isolated neutral Ag–Ag diatomic system, lowest electronic state found, classical scattering by the repulsive part of the potential, Ag striking Ag at rest, by laboratory energy by scalar-relativistic r2SCAN (remark: not checked against measurements) → nuclear stopping cross section (at 200 eV) 525 eV Å², nuclear stopping cross section (at 600 eV) 1010 eV Å², nuclear stopping cross section (at 2000 eV) 1880 eV Å², nuclear stopping cross section (at 6000 eV) 3120 eV Å²
pair of neutral Ti and Sn atoms in vacuum, tin projectile, titanium target at rest, energies in the laboratory system, classical scattering by the repulsive branch of the lowest state identified by scalar-relativistic r2SCAN (remark: not checked against measurements) → nuclear stopping cross section (at 348 eV) 653 eV Å², nuclear stopping cross section (at 1044 eV) 1180 eV Å², nuclear stopping cross section (at 3480 eV) 2040 eV Å², nuclear stopping cross section (at 10440 eV) 3140 eV Å²
pair of neutral S and As atoms in vacuum, arsenic projectile, sulfur target at rest, energies in the laboratory system, classical scattering by the repulsive branch of the lowest state identified by scalar-relativistic r2SCAN (remark: not checked against measurements) → nuclear stopping cross section (at 334 eV) 495 eV Å², nuclear stopping cross section (at 1001 eV) 857 eV Å², nuclear stopping cross section (at 3337 eV) 1440 eV Å², nuclear stopping cross section (at 10011 eV) 2050 eV Å²
pair of neutral Ne and Tc atoms in vacuum, technetium projectile, neon target at rest, energies in the laboratory system, classical scattering by the repulsive branch of the lowest state identified by scalar-relativistic r2SCAN (remark: not checked against measurements) → nuclear stopping cross section (at 585 eV) 518 eV Å², nuclear stopping cross section (at 1756 eV) 885 eV Å², nuclear stopping cross section (at 5852 eV) 1510 eV Å², nuclear stopping cross section (at 17555 eV) 2110 eV Å²
an isolated pair of neutral Fe and Ge atoms, lowest electronic state found, classical scattering by the repulsive part of the potential, Ge striking Fe at rest, by laboratory energy by scalar-relativistic r2SCAN (remark: not checked against measurements) → nuclear stopping cross section (at 230 eV) 405 eV Å², nuclear stopping cross section (at 690 eV) 761 eV Å², nuclear stopping cross section (at 2301 eV) 1320 eV Å², nuclear stopping cross section (at 6902 eV) 2020 eV Å²
pair of neutral Ba and Ir atoms in vacuum, iridium projectile, barium target at rest, energies in the laboratory system, classical scattering by the repulsive branch of the lowest state identified by scalar-relativistic r2SCAN (remark: not checked against measurements) → nuclear stopping cross section (at 240 eV) 644 eV Å², nuclear stopping cross section (at 720 eV) 1320 eV Å², nuclear stopping cross section (at 2400 eV) 2620 eV Å², nuclear stopping cross section (at 7199 eV) 4430 eV Å²
pair of neutral P and Tc atoms in vacuum, technetium projectile, phosphorus target at rest, energies in the laboratory system, classical scattering by the repulsive branch of the lowest state identified by scalar-relativistic r2SCAN (remark: not checked against measurements) → nuclear stopping cross section (at 416 eV) 561 eV Å², nuclear stopping cross section (at 1248 eV) 1050 eV Å², nuclear stopping cross section (at 4161 eV) 1750 eV Å², nuclear stopping cross section (at 12483 eV) 2530 eV Å²
pair of neutral Si and Xe atoms in vacuum, xenon projectile, silicon target at rest, energies in the laboratory system, classical scattering by the repulsive branch of the lowest state identified by scalar-relativistic r2SCAN (remark: not checked against measurements) → nuclear stopping cross section (at 567 eV) 764 eV Å², nuclear stopping cross section (at 1702 eV) 1290 eV Å², nuclear stopping cross section (at 5675 eV) 2130 eV Å², nuclear stopping cross section (at 17025 eV) 3000 eV Å²
pair of neutral Ca and Hg atoms in vacuum, mercury projectile, calcium target at rest, energies in the laboratory system, classical scattering by the repulsive branch of the lowest state identified by scalar-relativistic r2SCAN (remark: not checked against measurements) → nuclear stopping cross section (at 601 eV) 774 eV Å², nuclear stopping cross section (at 1802 eV) 1430 eV Å², nuclear stopping cross section (at 6005 eV) 2610 eV Å², nuclear stopping cross section (at 18015 eV) 4110 eV Å²
pair of neutral Zr and Ba atoms in vacuum, zirconium projectile, barium target at rest, energies in the laboratory system, classical scattering by the repulsive branch of the lowest state identified by scalar-relativistic r2SCAN (remark: not checked against measurements) → nuclear stopping cross section (at 166 eV) 459 eV Å², nuclear stopping cross section (at 499 eV) 863 eV Å², nuclear stopping cross section (at 1664 eV) 1550 eV Å², nuclear stopping cross section (at 4993 eV) 2480 eV Å²
an isolated pair of neutral Be and O atoms, lowest electronic state found, classical scattering by the repulsive part of the potential, Be striking O at rest, by laboratory energy by scalar-relativistic r2SCAN (remark: not checked against measurements) → nuclear stopping cross section (at 156 eV) 77.7 eV Å², nuclear stopping cross section (at 469 eV) 99.4 eV Å², nuclear stopping cross section (at 1563 eV) 115 eV Å², nuclear stopping cross section (at 4690 eV) 107 eV Å²
an isolated pair of neutral Ag and Os atoms, lowest electronic state found, classical scattering by the repulsive part of the potential, Os striking Ag at rest, by laboratory energy by scalar-relativistic r2SCAN (remark: not checked against measurements) → nuclear stopping cross section (at 276 eV) 663 eV Å², nuclear stopping cross section (at 829 eV) 1310 eV Å², nuclear stopping cross section (at 2764 eV) 2590 eV Å², nuclear stopping cross section (at 8291 eV) 4420 eV Å²
pair of neutral Ar and Rh atoms in vacuum, argon projectile, rhodium target at rest, energies in the laboratory system, classical scattering by the repulsive branch of the lowest state identified by scalar-relativistic r2SCAN (remark: not checked against measurements) → nuclear stopping cross section (at 139 eV) 215 eV Å², nuclear stopping cross section (at 416 eV) 400 eV Å², nuclear stopping cross section (at 1388 eV) 719 eV Å², nuclear stopping cross section (at 4165 eV) 1050 eV Å²
pair of neutral Ni and Pd atoms in vacuum, palladium projectile, nickel target at rest, energies in the laboratory system, classical scattering by the repulsive branch of the lowest state identified by scalar-relativistic r2SCAN (remark: not checked against measurements) → nuclear stopping cross section (at 281 eV) 511 eV Å², nuclear stopping cross section (at 844 eV) 972 eV Å², nuclear stopping cross section (at 2813 eV) 1810 eV Å², nuclear stopping cross section (at 8439 eV) 2970 eV Å²
pair of neutral W and Bi atoms in vacuum, bismuth projectile, tungsten target at rest, energies in the laboratory system, classical scattering by the repulsive branch of the lowest state identified by scalar-relativistic r2SCAN (remark: not checked against measurements) → nuclear stopping cross section (at 214 eV) 653 eV Å², nuclear stopping cross section (at 641 eV) 1270 eV Å², nuclear stopping cross section (at 2137 eV) 2480 eV Å², nuclear stopping cross section (at 6410 eV) 4310 eV Å²
an isolated pair of neutral Si and Zn atoms, lowest electronic state found, classical scattering by the repulsive part of the potential, Si striking Zn at rest, by laboratory energy by scalar-relativistic r2SCAN (remark: not checked against measurements) → nuclear stopping cross section (at 143 eV) 179 eV Å², nuclear stopping cross section (at 429 eV) 320 eV Å², nuclear stopping cross section (at 1430 eV) 540 eV Å², nuclear stopping cross section (at 4289 eV) 752 eV Å²
pair of neutral F and Hg atoms in vacuum, fluorine projectile, mercury target at rest, energies in the laboratory system, classical scattering by the repulsive branch of the lowest state identified by scalar-relativistic r2SCAN (remark: not checked against measurements) → nuclear stopping cross section (at 109 eV) 58.3 eV Å², nuclear stopping cross section (at 328 eV) 106 eV Å², nuclear stopping cross section (at 1095 eV) 184 eV Å², nuclear stopping cross section (at 3284 eV) 270 eV Å²
pair of neutral Sr and Te atoms in vacuum, tellurium projectile, strontium target at rest, energies in the laboratory system, classical scattering by the repulsive branch of the lowest state identified by scalar-relativistic r2SCAN (remark: not checked against measurements) → nuclear stopping cross section (at 246 eV) 678 eV Å², nuclear stopping cross section (at 737 eV) 1230 eV Å², nuclear stopping cross section (at 2456 eV) 2220 eV Å², nuclear stopping cross section (at 7369 eV) 3520 eV Å²
pair of neutral Y and Os atoms in vacuum, yttrium projectile, osmium target at rest, energies in the laboratory system, classical scattering by the repulsive branch of the lowest state identified by scalar-relativistic r2SCAN (remark: not checked against measurements) → nuclear stopping cross section (at 147 eV) 304 eV Å², nuclear stopping cross section (at 440 eV) 618 eV Å², nuclear stopping cross section (at 1467 eV) 1210 eV Å², nuclear stopping cross section (at 4402 eV) 2020 eV Å²
pair of neutral F and Sn atoms in vacuum, fluorine projectile, tin target at rest, energies in the laboratory system, classical scattering by the repulsive branch of the lowest state identified by scalar-relativistic r2SCAN (remark: not checked against measurements) → nuclear stopping cross section (at 116 eV) 89.1 eV Å², nuclear stopping cross section (at 348 eV) 159 eV Å², nuclear stopping cross section (at 1160 eV) 261 eV Å², nuclear stopping cross section (at 3480 eV) 363 eV Å²
an isolated pair of neutral He and Ar atoms, lowest electronic state found, classical scattering by the repulsive part of the potential, He striking Ar at rest, by laboratory energy by scalar-relativistic r2SCAN (remark: this method missed its lab check on noble gases' repulsion below 80 eV) → nuclear stopping cross section (at 110 eV) 23.3 eV Å², nuclear stopping cross section (at 330 eV) 30.9 eV Å², nuclear stopping cross section (at 1100 eV) 34.7 eV Å², nuclear stopping cross section (at 3301 eV) 30.2 eV Å²
pair of neutral Li and Tl atoms in vacuum, thallium projectile, lithium target at rest, energies in the laboratory system, classical scattering by the repulsive branch of the lowest state identified by scalar-relativistic r2SCAN (remark: not checked against measurements) → nuclear stopping cross section (at 3045 eV) 465 eV Å², nuclear stopping cross section (at 9135 eV) 739 eV Å², nuclear stopping cross section (at 30450 eV) 1090 eV Å², nuclear stopping cross section (at 91349 eV) 1380 eV Å²
pair of neutral Fe and Tc atoms in vacuum, technetium projectile, iron target at rest, energies in the laboratory system, classical scattering by the repulsive branch of the lowest state identified by scalar-relativistic r2SCAN (remark: not checked against measurements) → nuclear stopping cross section (at 275 eV) 452 eV Å², nuclear stopping cross section (at 826 eV) 892 eV Å², nuclear stopping cross section (at 2753 eV) 1730 eV Å², nuclear stopping cross section (at 8260 eV) 2760 eV Å²
pair of neutral Cl and Se atoms in vacuum, selenium projectile, chlorine target at rest, energies in the laboratory system, classical scattering by the repulsive branch of the lowest state identified by scalar-relativistic r2SCAN (remark: not checked against measurements) → nuclear stopping cross section (at 323 eV) 522 eV Å², nuclear stopping cross section (at 968 eV) 917 eV Å², nuclear stopping cross section (at 3228 eV) 1490 eV Å², nuclear stopping cross section (at 9683 eV) 2150 eV Å²